{"compound": "rock salt-type AlN:Mg,Ge (12.5% Mg, 12.5% Ge, relative to all cations)", "system": "no applied stress, one SQS realization with cell contents Al36Mg6Ge6N48", "method": "DFT (LDA)", "remark": "the same calculation in r2SCAN+rVV10 missed its lab check", "energy relative to the wurtzite phase [meV per formula unit]": 218.6}
{"compound": "AlOs", "space_group": "Pm-3m", "system": "bound Br–vacancy pair, with the vacancy on the Os site,, 8 Al and 6 Os around Br, counting Os vacancy formation relative to pure Os, Br supplied by HBr with loss of H2", "method": "PBEsol on rescaled r2SCAN geometries", "remark": "not checked against measurements", "solution energy (without zero-point energy) [eV]": 3.72, "solution energy (with zero-point energy from r2SCAN) [eV]": 3.71}
{"compound": "the reaction SiH2I2* → SiHI2* + H* on Ni/Si-terminated NiSi(111) precovered with 1.9 (EtCp) per nm²", "system": "1.54 nm² cell", "method": "RPBE//rev-vdW-DF2", "remark": "the saddle has no imaginary mode on a rigid slab; the reactant is unbound in this method, so this means little; the top lies below the separated reactants or products", "activation barrier from the adsorbed reactant [eV]": -0.02}
{"compound": "α-aluminum oxide", "space_group": "R-3c", "system": "Al monovacancy complexed with a Ca-on-Al substitution (VAl–CaAl), charge -3, spin 1/2, about C1 symmetry, nucleus: O with 3 Al at 1.79 to 1.91 Å, 2.2 Å from the atom with the most spin", "method": "DFT-HSE06", "principal ¹⁷O hyperfine value (smallest in size) [MHz]": -22.7, "principal ¹⁷O hyperfine value (middle in size) [MHz]": -22.8, "principal ¹⁷O hyperfine value (largest in size) [MHz]": -142, "core-polarization part of the isotropic ¹⁷O hyperfine coupling [MHz]": 32.5}
{"compound": "solid W(C11H19N2)2(NtBu)Cl2 (C11H19N2 has SMILES CC(C)(C)c1cc(C(C)(C)C)[n-]n1)", "system": "hypothetical molecular crystal built by substitution in the Mo analogue's structure, P21/c, 4 f.u. in the primitive cell, crystallographic disorder replaced by an ordered arrangement", "method": "PBE0-D4//rev-vdW-DF2", "remark": "the same calculation in rev-vdW-DF2 missed its lab check on differences between like compounds", "static sublimation energy (no vibrations) [kJ/mol]": 142.3, "sublimation enthalpy at 298 K (estimated as the static energy minus 2RT) [kJ/mol]": 137.4, "D4 dispersion part of the static sublimation energy [kJ/mol]": 158.8}
{"compound": "germanium", "system": "Zn interstitial (Zn_i), at the measured lattice, charge +1, spin 1/2, about Td symmetry, nucleus: Ge with 4 Ge at 2.44 to 2.45 Å, 8.5 Å from the atom with the most spin, mean of 12 alike", "method": "PBEsol on HSE06 geometries", "remark": "probably depends on the cell's size; the isotropic part lacks core polarization", "isotropic ⁷³Ge hyperfine coupling a [MHz]": -2.41, "axial ⁷³Ge hyperfine coupling b (A∥ = a + 2b) [MHz]": -0.08}
{"compound": "reaction CO* → C* + O* on Al-terminated RuAl(100) precovered with 11.2 CO per nm²", "system": "cell cross-section 1.07 nm^2", "method": "harmonic transition-state theory on RPBE//rev-vdW-DF2", "remark": "the surface itself rearranges", "log10 of the forward rate constant in s⁻¹ (200 °C)": -26.5, "log10 of the forward rate constant in s⁻¹ (300 °C)": -20.4, "log10 of the forward rate constant in s⁻¹ (400 °C)": -16.1, "log10 of the reaction probability per collision from the gas (300 °C, if the layer doesn't block it)": -34.0}
{"compound": "reaction Al(C2H5)* → Al* + C2H5* on Al-terminated D023-ZrAl3(110)", "method": "harmonic transition-state theory on rev-vdW-DF2", "remark": "this method missed its lab check on barriers", "log10 of the forward rate constant in s⁻¹ (200 °C)": 4.6, "log10 of the forward rate constant in s⁻¹ (300 °C)": 6.0, "log10 of the forward rate constant in s⁻¹ (400 °C)": 7.0, "log10 of the backward rate constant in s⁻¹ (300 °C, per site at unit coverages)": 6.7}
{"compound": "clean (111) surface of rhodium", "system": "band of the C-C stretch of CH bonded to two C and Rh (mixed with the bend of CH bonded to two C and Rh; skeletal bend at CH bonded to two C and Rh; the 3rd highest in wavenumber of 3 such; one mode per cell) at the reacting site after the step RuCp2 → Ru(C5H5)* + C5H5*, supercell cross-section 1.0 nm²", "method": "r2SCAN+rVV10", "remark": "such values missed their lab check in r2SCAN+rVV10; the product may have lower forms", "harmonic wavenumber [cm-1]": 931, "harmonic wavenumber with D in place of H [cm-1]": 731}
{"compound": "amorphous Ga2O3 network", "system": "reaction Ga-O + H2S → Ga-SH + H-O of one molecule with one Ga-O bond, at one 1.79 Å bond selected for low transition-state and product energies, attacked Ga coordinated by 4 O, leaving O by 2 Ga, Ga–O–Ga angle 103°", "method": "r2SCAN+rVV10", "remark": "a learned potential made the glass; other bonds change too; the molecule falls apart with next to no barrier; the attacked bond doesn't fully break", "zero-point correction to the reaction energy (from the free gas and the empty glass) [eV]": 0.15}
{"compound": "monoclinic zirconium dioxide", "space_group": "P21/c", "system": "Ti-on-Zr substitution complexed with a Ga-on-Zr substitution (TiZr–GaZr), charge 0, spin 1/2, about C1 symmetry, nucleus: O with 1 Ga at 1.99 Å and 3 Zr at 2.22 to 2.40 Å, 2.59 Å from the atom with the most spin", "method": "r2SCAN on HSE06 geometries", "remark": "a lower, rearranged state exists", "quadrupole coupling eQVzz/h of ¹⁷O [MHz]": -2.75, "net spin on the atom (in its Voronoi cell) [electrons]": 0.060}
{"compound": "polar orthorhombic Hf0.25Zr0.75O2 (space group 29) with a cation-site Si fraction of 6.25%", "system": "stress-free boundary conditions, one quasirandom Zr23Hf7Si2O64 simulation cell, whole-cell polarization switching that swaps polar and spacer layers", "method": "DFT-PBEsol", "remark": "the same calculation in r2SCAN+rVV10 missed its lab check; a more distorted form of the stress-free polar phase is lower; real films switch at far lower fields", "intrinsic coercive field from the path's steepest slope (forward) [MV/cm]": 7.1, "intrinsic coercive field from the path's steepest slope (backward) [MV/cm]": 11.8}
{"compound": "gas-phase ligand-exchange reaction Ta(N(CH3)2)5 + BH3 → TaH(N(CH3)2)4 + BH2N(CH3)2", "method": "transition-state theory with Eckart tunneling on ωB97M-V//ωB97X-D3(BJ)", "remark": "not checked against measurements; in ωB97M-V at 300 °C it's limited by collisions, so only an upper bound; overstated, as the saddle lies below the reactants", "log10 of the reaction probability per collision (100 °C, high-pressure limit)": 0.0, "log10 of the reaction probability per collision (200 °C, high-pressure limit)": 0.0, "log10 of the reaction probability per collision (300 °C, high-pressure limit)": 0.0, "log10 of the reaction probability per collision (400 °C, high-pressure limit)": 0.0}
{"compound": "m-hafnia", "system": "N-on-O substitution complexed with a Ca-on-Hf substitution (NO–CaHf), charge -2, spin 1/2, on the O site with 4 Hf at a mean 2.20 Å, about C1 symmetry, nucleus: O with 2 Hf at 1.96 to 2.04 Å and 1 Ca at 2.21 Å, 2.69 Å from the atom with the most spin", "method": "DFT-HSE06", "isotropic ¹⁷O hyperfine coupling a [MHz]": -10.4, "axial ¹⁷O hyperfine coupling b (A∥ = a + 2b) [MHz]": -4.54, "quadrupole coupling eQVzz/h of ¹⁷O [MHz]": -0.99, "field-gradient asymmetry η": 0.57, "net spin on the atom (in its Voronoi cell) [electrons]": 0.025, "net s spin on the atom (in its PAW sphere) [electrons]": 0.001}
{"compound": "4H-silicon carbide", "space_group": "P63mc", "system": "vanadium-on-Si substitution complexed with a Ga-on-Si substitution, hk configuration on Si sites, total magnetic moment 0 μ_B for q = 0 and 1 μ_B for q = -1", "method": "HSE06 + one-dimensional multiphonon theory", "remark": "other routes probably dominate; such values missed their lab check badly, and real capture can be far faster", "direct multiphonon capture cross-section at 300 K (electron capture at charge 0) [cm²]": 1.3e-21, "direct multiphonon capture cross-section at 150 K (electron capture at charge 0) [cm²]": 1.3e-21, "direct multiphonon capture cross-section at 450 K (electron capture at charge 0) [cm²]": 2.3e-21, "direct multiphonon capture coefficient at 300 K (electron capture at charge 0) [cm³/s]": 2.7e-14, "activation energy of the capture cross-section near 300 K (electron capture at charge 0) [eV]": 0.02, "direct multiphonon capture cross-section at 300 K (hole capture at charge -1) [cm²]": 9.6e-20}
{"compound": "amorphous Al2O3 on amorphous SiO2", "system": "Al atom (bonded to 3 O at 1.78 to 1.86 Å and 1 Al at 2.67 Å; 1.6 Å from the defect's centre; 4.0 Å into the amorphous Al2O3 from the interface) at an O vacancy (charge -2; 5.2 Å into the amorphous Al2O3 from the interface) in a stack", "method": "PBEsol ΔSCF on HSE06 geometries", "remark": "atoms' shifts narrowly missed their lab check; one small model of the interface; the frozen core made Al's shifts 12% off in test molecules", "core-level Al 2p binding-energy shift (relative to the same atom without the defect) [eV]": -2.25, "initial-state part of the Al 2p shift (relative to the same atom without the defect) [eV]": -1.68, "final-state (screening) part of the Al 2p shift (relative to the same atom without the defect) [eV]": -0.57}
{"compound": "dimer-reconstructed Si(100)-(2×1) surface with each dimer atom capped by one Cl", "system": "etch step Cl(g) → Cl (on its neighbour Si), with the surface's C-Si (the named bond) parted (the first reaction of Cl• near the C-Si dimer bond of (*Si)2(*SiCl)CCl; C in place of the reacting Si atom), 1.18 nm^2 surface supercell", "method": "r2SCAN+rVV10", "remark": "the etchant has already bound at the start; the saddle may be that of another motion; without the halogen atom's spin-orbit coupling", "zero-point correction to the transition-state energy (relative to the separated reactants) [eV]": 0.01}
{"compound": "tetragonal germania", "system": "Si-on-Ge substitution complexed with an As-on-Ge substitution (SiGe–AsGe), charge -1, C2v symmetry, local vibrational mode: the only one, in a phonon gap", "method": "PBEsol at r2SCAN's lattice", "remark": "its lab check passed, but had no case like this; may lie within the host's longitudinal optical band", "harmonic wavenumber [cm-1]": 476}
{"compound": "gaseous SiH3(iPr-amd)", "system": "name: (N,N'-diisopropylacetamidinato)silane", "method": "G0W0@ωB97X-D3(BJ)//ωB97X-D3(BJ)", "binding energy of occupied level 7 (counted from the highest, with levels of like energy grouped) [eV]": 12.7, "binding energy of occupied level 8 (counted from the highest, with levels of like energy grouped) [eV]": 12.9, "binding energy of occupied level 9 (counted from the highest, with levels of like energy grouped) [eV]": 13.1, "binding energy of occupied level 10 (counted from the highest, with levels of like energy grouped) [eV]": 13.6, "binding energy of occupied level 11 (counted from the highest, with levels of like energy grouped) [eV]": 13.7, "binding energy of occupied level 12 (counted from the highest, with levels of like energy grouped) [eV]": 14.0}
{"compound": "Al on Si's site with added H near the interface of nitrided SiO2 on 4H-SiC(11-20)", "system": "2.1 Å into the 4H-SiC from interface 1", "method": "DFT-r2SCAN", "remark": "one site in one model; a metastable level in HSE06; the passivant doesn't stay bonded at the defect; its depth differs with its charge; the same calculation in HSE06 missed its lab check", "transition level above valence band of 4H-SiC (-1/-2) [eV]": 1.84}
{"compound": "stack of ZrO2 (monoclinic, (010) orientation) between TiN(001) electrodes with its oxygen content raised by 5.5 atoms/nm²", "system": "O atom (bonded to 1 Mg at 2.06 Å and 3 Zr at 2.10 to 2.30 Å; bonded to the added Mg; 4.4 Å into the monoclinic ZrO2(010) from the electrode's outer plane) at Mg on Zr's site (3.2 Å into the monoclinic ZrO2(010) from the electrode's outer plane) in a stack", "method": "r2SCAN ΔSCF", "remark": "atoms' shifts narrowly missed their lab check; one small model of the interface; includes a wider rearrangement of the stack", "core-level O 1s binding-energy shift (relative to the same atom without the defect) [eV]": -0.19}
{"compound": "a-In-Zn-O (cation ratio In:Zn = 1:2)", "system": "Zn atom (bonded to 4 O at 1.89 to 2.12 Å), defect-free, melt-quenched sample 5", "method": "r2SCAN with semicore states", "remark": "such values missed their lab check; a learned potential made the glass", "quadrupole coupling C_Q of ⁶⁷Zn [MHz]": -15.3}
{"compound": "gaseous HfCp(NH2)2", "system": "name: diamido(cyclopentadienyl)hafnium", "method": "binary-encounter-Bethe (BEB) theory on G0W0 levels//ωB97X-D3(BJ)", "remark": "not checked against measurements", "electron-impact ionization rate coefficient (Maxwellian electrons, kT = 2 eV) [m³/s]": 2.3e-15, "electron-impact ionization rate coefficient (Maxwellian electrons, kT = 3 eV) [m³/s]": 1.1e-14, "electron-impact ionization rate coefficient (Maxwellian electrons, kT = 5 eV) [m³/s]": 4.9e-14, "electron-impact ionization rate coefficient (Maxwellian electrons, kT = 10 eV) [m³/s]": 2e-13}
{"compound": "the aqueous equilibrium [Au(C2H3N3)(H2O)3]³⁺ + C2H3N3 ⇌ [Au(C2H3N3)2(H2O)2]³⁺ + H2O", "system": "ligand, in any protonation state: 1,2,4-triazole", "method": "LC-ωPBE-D3(BJ)/SMD//B3LYP-D4 with no outer waters", "remark": "the same calculation in ωB97M-V/SMD missed its lab check; the method's mean absolute error on like measurements is 10.4 log units", "log10 of the binding constant at 25 °C": 14.8}
{"compound": "a-Ga-Zn-O (cation ratio Ga:Zn = 5:1)", "system": "hydroxyl's H at interstitial H (charge -1; with two electrons trapped on metals)", "method": "DFT-r2SCAN", "remark": "such values missed their lab check, which had only other elements; a learned potential made the glass; some sites may ionize in a larger cell; some sites aren't minima in HSE06; most sites include a lasting rearrangement of the glass", "size of the quadrupole coupling C_Q of ²H (mean over 36 sites) [MHz]": 0.247, "size of the quadrupole coupling C_Q of ²H (lowest of 36 sites) [MHz]": 0.100, "size of the quadrupole coupling C_Q of ²H (highest of 36 sites) [MHz]": 0.310, "scatter (1σ) of the size of the quadrupole coupling C_Q of ²H (over 36 sites) [MHz]": 0.054, "size of the quadrupole coupling C_Q of ²H (mean over the 20 sites where its O is bonded to 2 Ga) [MHz]": 0.251, "size of the quadrupole coupling C_Q of ²H (mean over the 6 sites where its O is bonded to 2 Ga and 1 Zn) [MHz]": 0.210}
{"compound": "the gas-phase ion-pair formation e⁻ + LaCl2(NMe2) → LaCl2⁻ + NMe2⁺ (rearranged) + e⁻", "method": "B2GP-PLYP-D3(BJ)//ωB97X-D3(BJ)", "remark": "not checked against measurements", "thermochemical threshold energy at 0 K [eV]": 8.19}
{"compound": "RuCp2 adsorbed on Ru(10-15) precovered with 8.9 NH per nm²", "system": "1.69 nm² cell", "method": "r2SCAN+rVV10//rev-vdW-DF2", "remark": "the same calculation in rev-vdW-DF2 missed its lab check on clean surfaces", "adsorption energy (negative if bound) [eV]": -1.04}
{"compound": "hexagonal La2O3", "space_group": "P-3m1", "system": "N on O's site next to Y on La's site, charge 0, spin 1/2, on the O site with 6 La at a mean 2.73 Å, about Cs symmetry, nucleus: La with 6 O at 2.36 to 2.76 Å and 1 N at 2.77 Å, 2.77 Å from the atom with the most spin, mean of 2 alike", "method": "DFT-HSE06", "remark": "the isotropic part lacks core polarization", "principal ¹³⁹La hyperfine value (smallest in size) [MHz]": -0.81, "principal ¹³⁹La hyperfine value (middle in size) [MHz]": 0.82, "principal ¹³⁹La hyperfine value (largest in size) [MHz]": 33.6}
{"compound": "initially unpassivated silver (100) surface with oxygen adsorbed to an areal density of 18.1 atoms/nm²", "system": "1.33 nm^2 surface supercell", "method": "rev-vdW-DF2//r2SCAN+rVV10", "remark": "a rebuilt layer, which a real surface needn't reach; r2SCAN+rVV10 missed its lab check on level shifts; the slab may be too thin", "work function [eV]": 5.70, "change in work function from the unmodified surface [eV]": 1.17}
{"compound": "bare C54-TiSi2(001)", "system": "C atom (bonded to O and Mo, and to Ti of the surface) of intact adsorbed Mo(CO)6, coverage 0.64 per nm²", "method": "r2SCAN ΔSCF on r2SCAN+rVV10 geometries", "remark": "its lab check passed, but had no case like this; the thin slab distorts; the surface is metastable, as it has a lower form; at best metastable, as a reacted form is lower", "core-level C 1s binding energy (from the Fermi level, calibrated to one measured line) [eV]": 285.56}
{"compound": "zinc-blende GaP", "space_group": "F-43m", "system": "Mg on Ga's site next to Si on Ga's site, charge 0, Cs symmetry, local vibrational mode: the 2nd highest of 4 found about its light atoms", "method": "RPBE at r2SCAN's lattice", "harmonic wavenumber (64-site cell, one k-point) [cm-1]": 456}
{"compound": "pre-reaction complex of the gas-phase ligand exchange SiH2ClCH3 + BH3 → SiH3Cl + BH2CH3", "system": "total electron spin 0", "method": "r2SCAN-D4//ωB97X-D3(BJ)", "remark": "not checked against measurements", "enthalpy at 298 K relative to the separated reactants [kJ/mol]": -75.3}